{"compound": "AsO2", "space_group": "P21", "method": "DFT-HSE06", "computed band gap [eV]": 5.33}
{"compound": "FeCo5Ge2", "space_group": "P4/mmm", "method": "DFT-r2SCAN", "crystal density [g/cm³]": 9.04, "formation energy with respect to competing phases [meV/atom]": 15, "crystal binding energy relative to isolated atoms [eV/atom]": 4.62, "density of states at the Fermi level [per eV per atom]": 0.38}
{"compound": "MnSi2Sm", "space_group": "Cmcm", "system": "(041) face", "method": "DFT-r2SCAN", "work function φ [eV]": 4.05}
{"compound": "Ta4Rh9Pt7", "space_group": "P4/mmm", "method": "DFT-r2SCAN", "enthalpy of formation [eV/atom]": -0.58}
{"compound": "Al12As15Ga4Ge", "space_group": "R3m", "system": "(10-11) face", "method": "DFT-r2SCAN", "remark": "on the Al4GeAs3 side of (10−11), with the saddle 0.47 eV below the gas", "activation barrier Ea for dissociative adsorption of NH3(g) calculated with the r2SCAN functional [eV]": 0.00}
{"compound": "Ba2Pb4(OH)2S5", "space_group": "R-3m", "method": "DFT-HSE06", "HSE06 band gap of the free-standing monolayer [eV]": 1.38}
{"compound": "BaScO2F", "space_group": "P4/mmm", "method": "DFT-HSE06", "computed band gap [eV]": 4.84}
{"compound": "SnSrTe2", "space_group": "P-3m1", "method": "DFT-r2SCAN", "enthalpy of formation [eV/atom]": -1.12}
{"compound": "ThSiPO2N3", "space_group": "P21/c", "method": "DFT-HSE06", "computed lowest direct bandgap [eV]": 5.00}
{"compound": "MgZn2-type CeOs2", "method": "DFT-r2SCAN", "crystal density [g/cm³]": 15.81, "crystal binding energy relative to isolated atoms [eV/atom]": 6.98, "density of states at the Fermi level [per eV per atom]": 1.034}
{"compound": "Ba2CaCrO6", "space_group": "Fm-3m", "method": "r2SCAN+U", "enthalpy of formation [eV/atom]": -2.63}
{"compound": "Er5Rh2Te2", "space_group": "Cmce", "method": "r2SCAN+rVV10", "remark": "4f moments left out; the magnetic order is undecided", "magnetic moment [Bohr magnetons per atom]": 0.09}